Calculated properties

Task: estimate the PBEsol + Landauer transport result for Mn at the Σ19 (116)[1-10] symmetric tilt grain boundary in bcc Mo (substituting for Mo, 1.63 solute atoms per nm²) (remark: the same calculation in r2SCAN missed its lab check on pure metals' clean boundaries; what a magnetic solute adds depends strongly on the functional; the functionals differ on the solute's moment; may not be converged; its magnetic state is unsure).
Answer: change in specific resistance relative to the clean grain boundary -0.061 fΩ m², RA product 0.759 fΩ m², ⟨R⟩, average electron reflection probability 49.1 % and ballistic Landauer conductance per unit area 0.6469 ×10¹⁵ S/m²

Q: What does PBEsol + Landauer transport give for O solute at the fcc Cu Σ3 (112)[1-10] STGB (interstitial, 1.6 solute atoms/nm²) (remark: the same calculation in r2SCAN missed its lab check on pure metals' clean boundaries; may not be converged)?
A: The change in specific resistance relative to the clean grain boundary is 0.242 fΩ m², the RA product is 0.346 fΩ m², the ⟨R⟩, average electron reflection probability is 28.0 % and the ballistic Landauer conductance per unit area is 0.8114 ×10¹⁵ S/m².

Q: What does r²SCAN + Landauer transport give for Si substituting for Ni at the Σ3 (112)[1-10] symmetric tilt grain boundary in CsCl-type NiAl (boundary loaded with 2.49 solute atoms per nm²) (remark: this method missed its lab check on pure metals' clean boundaries; the solute changed the boundary's structure; may not be converged)?
A: The change in specific resistance relative to the clean grain boundary is 0.241 fΩ m², the RA product is 0.532 fΩ m², the ⟨R⟩, average electron reflection probability is 35.7 % and the ballistic Landauer conductance per unit area is 0.6723 ×10¹⁵ S/m².

Task: estimate the LAK + Landauer transport result for molybdenum at the Σ5 [001](210) symmetrical tilt grain boundary in fcc rhodium (solute in place of Rh, solute density per area 1.24 nm⁻²) (remark: the same calculation in r2SCAN missed its lab check on pure metals' clean boundaries; may not be converged).
Answer: change in specific resistance relative to the clean grain boundary 0.050 fΩ m², RA product 0.352 fΩ m², ⟨R⟩, average electron reflection probability 45.5 % and ballistic Landauer conductance per unit area 1.294 ×10¹⁵ S/m²

Q: What does r²SCAN + Landauer transport give for the hcp Ru (10-11)[1-210] symmetrical tilt grain boundary containing Ni (solute in place of Ru, solute density per area 2.53 nm⁻²) (remark: this method missed its lab check on pure metals' clean boundaries; may not be converged)?
A: The change in specific resistance relative to the clean grain boundary is 0.097 fΩ m², the RA product is 0.381 fΩ m², the ⟨R⟩, average electron reflection probability is 38.2 % and the ballistic Landauer conductance per unit area is 1.003 ×10¹⁵ S/m².

Task: estimate the PBEsol + Landauer transport result for the 104° asymmetric (2 -3 5)/(-1 0 -1) grain boundary in NiSi (structure type MnP) decorated with C interstitials (ML-potential energy ranking 104 of 147 (1 = lowest energy), solute loading 0.79 atoms per nm²) (remark: the same calculation in r2SCAN missed its lab check on pure metals' clean boundaries; may depend on the cell's size; may not be converged).
Answer: change in specific resistance relative to the clean grain boundary 0.19 fΩ m², RA product 2.03 fΩ m², mean probability of electron backscattering into the (2 -3 5) grain for incidence from that grain 53.5 %, mean probability of electron backscattering into the (-1 0 -1) grain for incidence from that grain 57.0 % and ballistic Landauer conductance per unit area 0.2716 ×10¹⁵ S/m²

Q: What does LAK + Landauer transport give for P substituting for Al at the Σ3 (112)[1-10] symmetric tilt grain boundary in L12 Al3Sc (boundary loaded with 1.22 solute atoms per nm²) (remark: the same calculation in r2SCAN missed its lab check on pure metals' clean boundaries; may not be converged)?
A: The change in specific resistance relative to the clean grain boundary is 0 fΩ m², the RA product is 1.77 fΩ m², the ⟨R⟩, average electron reflection probability is 49.9 % and the ballistic Landauer conductance per unit area is 0.2813 ×10¹⁵ S/m².

Task: estimate the PBEsol + Landauer transport result for Cl substituting for Cu at the (211) twin boundary in θ-CuAl2 (boundary loaded with 2.71 solute atoms per nm²) (remark: the same calculation in r2SCAN missed its lab check on pure metals' clean boundaries; may include another fault beside the boundary; the solute changed the boundary's structure; may not be converged).
Answer: change in specific resistance relative to the clean grain boundary 0.119 fΩ m², RA product 0.985 fΩ m², ⟨R⟩, average electron reflection probability 49.3 % and ballistic Landauer conductance per unit area 0.5006 ×10¹⁵ S/m²